First-principles data

binary-encounter-Bethe (BEB) theory on G0W0 levels//ωB97X-D3(BJ) gives gaseous BCl(NH2) (name: amidochloroboron) (remark: not checked against measurements) a total electron impact ionisation cross-section at 70 eV of 8.09 Å², a total electron impact ionisation cross-section at 100 eV of 7.79 Å², a total electron impact ionisation cross-section at 200 eV of 6.07 Å², a total electron impact ionisation cross-section at 500 eV of 3.51 Å² and a total electron impact ionisation cross-section at 1000 eV of 2.12 Å².

binary-encounter-Bethe (BEB) theory on G0W0 levels//ωB97X-D3(BJ) predicts that gaseous SiMe(NH2) (name: amido(methyl)silicon) (remark: not checked against measurements) has a total electron impact ionisation cross-section at 70 eV of 9.88 Å², a total electron impact ionisation cross-section at 100 eV of 9.36 Å², a total electron impact ionisation cross-section at 200 eV of 7.15 Å², a total electron impact ionisation cross-section at 500 eV of 4.07 Å² and a total electron impact ionisation cross-section at 1000 eV of 2.44 Å².

binary-encounter-Bethe (BEB) theory on G0W0 levels//ωB97X-D3(BJ) predicts that gaseous GeMeI (name: iodo(methyl)germanium) (remark: not checked against measurements) has a total electron impact ionisation cross-section at 70 eV of 12.9 Å², a total electron impact ionisation cross-section at 100 eV of 11.8 Å², a total electron impact ionisation cross-section at 200 eV of 8.57 Å², a total electron impact ionisation cross-section at 500 eV of 4.70 Å² and a total electron impact ionisation cross-section at 1000 eV of 2.77 Å².

binary-encounter-Bethe (BEB) theory on G0W0 levels//ωB97X-D3(BJ) predicts that gaseous SeMe(iPr) (name: isopropyl(methyl)selenium) (remark: not checked against measurements) has a total electron impact ionisation cross-section at 70 eV of 17.0 Å², a total electron impact ionisation cross-section at 100 eV of 16.1 Å², a total electron impact ionisation cross-section at 200 eV of 12.4 Å², a total electron impact ionisation cross-section at 500 eV of 7.04 Å² and a total electron impact ionisation cross-section at 1000 eV of 4.22 Å².

binary-encounter-Bethe (BEB) theory on G0W0 levels//ωB97X-D3(BJ) gives gaseous PtH (name: platinum monohydride) (remark: not checked against measurements) a total electron impact ionisation cross-section at 70 eV of 8.52 Å², a total electron impact ionisation cross-section at 100 eV of 8.18 Å², a total electron impact ionisation cross-section at 200 eV of 6.49 Å², a total electron impact ionisation cross-section at 500 eV of 3.85 Å² and a total electron impact ionisation cross-section at 1000 eV of 2.34 Å².

binary-encounter-Bethe (BEB) theory on G0W0 levels//ωB97X-D3(BJ) predicts that gaseous BBr3(OMe2) (name: tribromo(dimethyl ether)boron) (remark: not checked against measurements) has a total electron impact ionisation cross-section at 70 eV of 22.8 Å², a total electron impact ionisation cross-section at 100 eV of 21.6 Å², a total electron impact ionisation cross-section at 200 eV of 16.5 Å², a total electron impact ionisation cross-section at 500 eV of 9.44 Å² and a total electron impact ionisation cross-section at 1000 eV of 5.65 Å².

binary-encounter-Bethe (BEB) theory on G0W0 levels//ωB97X-D3(BJ) predicts that gaseous Si(OH)3 (name: trihydroxosilicon) (remark: not checked against measurements) has a total electron impact ionisation cross-section at 70 eV of 8.73 Å², a total electron impact ionisation cross-section at 100 eV of 8.79 Å², a total electron impact ionisation cross-section at 200 eV of 7.37 Å², a total electron impact ionisation cross-section at 500 eV of 4.52 Å² and a total electron impact ionisation cross-section at 1000 eV of 2.79 Å².

binary-encounter-Bethe (BEB) theory on G0W0 levels//ωB97X-D3(BJ) gives gaseous ZrCp2Me2 (name: bis(cyclopentadienyl)dimethylzirconium) (remark: not checked against measurements) a total electron impact ionisation cross-section at 70 eV of 36.7 Å², a total electron impact ionisation cross-section at 100 eV of 35.2 Å², a total electron impact ionisation cross-section at 200 eV of 27.5 Å², a total electron impact ionisation cross-section at 500 eV of 15.9 Å² and a total electron impact ionisation cross-section at 1000 eV of 9.58 Å².

binary-encounter-Bethe (BEB) theory on G0W0 levels//ωB97X-D3(BJ) predicts that gaseous WCl3(OH) (name: trichloro(hydroxo)tungsten) (remark: not checked against measurements) has a total electron impact ionisation cross-section at 70 eV of 17.4 Å², a total electron impact ionisation cross-section at 100 eV of 16.8 Å², a total electron impact ionisation cross-section at 200 eV of 13.2 Å², a total electron impact ionisation cross-section at 500 eV of 7.72 Å² and a total electron impact ionisation cross-section at 1000 eV of 4.66 Å².

binary-encounter-Bethe (BEB) theory on G0W0 levels//ωB97X-D3(BJ) gives gaseous InCl2 (name: indium dichloride) (remark: not checked against measurements) a total electron impact ionisation cross-section at 70 eV of 11.2 Å², a total electron impact ionisation cross-section at 100 eV of 10.8 Å², a total electron impact ionisation cross-section at 200 eV of 8.55 Å², a total electron impact ionisation cross-section at 500 eV of 5.09 Å² and a total electron impact ionisation cross-section at 1000 eV of 3.11 Å².

binary-encounter-Bethe (BEB) theory on G0W0 levels//ωB97X-D3(BJ) predicts that gaseous Hf(OMe)4(NCMe) (name: (acetonitrile)tetramethoxohafnium) (remark: not checked against measurements) has a total electron impact ionisation cross-section at 70 eV of 31.8 Å², a total electron impact ionisation cross-section at 100 eV of 31.5 Å², a total electron impact ionisation cross-section at 200 eV of 25.6 Å², a total electron impact ionisation cross-section at 500 eV of 15.3 Å² and a total electron impact ionisation cross-section at 1000 eV of 9.38 Å².

binary-encounter-Bethe (BEB) theory on Hartree-Fock orbitals with an ωB97M-V threshold gives gaseous VPhCl3 (name: trichloro(phenyl)vanadium) (remark: not checked against measurements) a total electron impact ionisation cross-section at 70 eV of 23.4 Å², a total electron impact ionisation cross-section at 100 eV of 22.9 Å², a total electron impact ionisation cross-section at 200 eV of 18.3 Å², a total electron impact ionisation cross-section at 500 eV of 10.8 Å² and a total electron impact ionisation cross-section at 1000 eV of 6.57 Å².

binary-encounter-Bethe (BEB) theory on G0W0 levels//ωB97X-D3(BJ) gives gaseous GaCl(NH2)2 (name: diamidochlorogallium) (remark: not checked against measurements) a total electron impact ionisation cross-section at 70 eV of 11.6 Å², a total electron impact ionisation cross-section at 100 eV of 11.4 Å², a total electron impact ionisation cross-section at 200 eV of 9.36 Å², a total electron impact ionisation cross-section at 500 eV of 5.80 Å² and a total electron impact ionisation cross-section at 1000 eV of 3.63 Å².

binary-encounter-Bethe (BEB) theory on G0W0 levels//ωB97X-D3(BJ) gives gaseous PdCpF (name: (cyclopentadienyl)fluoropalladium) (remark: not checked against measurements; a ground state's spin is unsure) a total electron impact ionisation cross-section at 70 eV of 18.5 Å², a total electron impact ionisation cross-section at 100 eV of 18.4 Å², a total electron impact ionisation cross-section at 200 eV of 15.3 Å², a total electron impact ionisation cross-section at 500 eV of 9.31 Å² and a total electron impact ionisation cross-section at 1000 eV of 5.73 Å².

binary-encounter-Bethe (BEB) theory on G0W0 levels//ωB97X-D3(BJ) predicts that gaseous Sc(OMe)3 (name: trimethoxoscandium) (remark: not checked against measurements) has a total electron impact ionisation cross-section at 70 eV of 18.8 Å², a total electron impact ionisation cross-section at 100 eV of 18.7 Å², a total electron impact ionisation cross-section at 200 eV of 15.3 Å², a total electron impact ionisation cross-section at 500 eV of 9.23 Å² and a total electron impact ionisation cross-section at 1000 eV of 5.65 Å².

binary-encounter-Bethe (BEB) theory on G0W0 levels//ωB97X-D3(BJ) predicts that gaseous P(OEt) (name: ethoxophosphorus) (remark: not checked against measurements) has a total electron impact ionisation cross-section at 70 eV of 11.1 Å², a total electron impact ionisation cross-section at 100 eV of 10.7 Å², a total electron impact ionisation cross-section at 200 eV of 8.45 Å², a total electron impact ionisation cross-section at 500 eV of 4.94 Å² and a total electron impact ionisation cross-section at 1000 eV of 2.99 Å².

binary-encounter-Bethe (BEB) theory on G0W0 levels//ωB97X-D3(BJ) predicts that gaseous RuI3 (name: ruthenium triiodide) (remark: not checked against measurements) has a total electron impact ionisation cross-section at 70 eV of 22.0 Å², a total electron impact ionisation cross-section at 100 eV of 20.4 Å², a total electron impact ionisation cross-section at 200 eV of 15.1 Å², a total electron impact ionisation cross-section at 500 eV of 8.49 Å² and a total electron impact ionisation cross-section at 1000 eV of 5.05 Å².

binary-encounter-Bethe (BEB) theory on G0W0 levels//ωB97X-D3(BJ) predicts that gaseous Se(OH)(OEt) (name: ethoxo(hydroxo)selenium) (remark: not checked against measurements) has a total electron impact ionisation cross-section at 70 eV of 13.6 Å², a total electron impact ionisation cross-section at 100 eV of 13.3 Å², a total electron impact ionisation cross-section at 200 eV of 10.7 Å², a total electron impact ionisation cross-section at 500 eV of 6.37 Å² and a total electron impact ionisation cross-section at 1000 eV of 3.88 Å².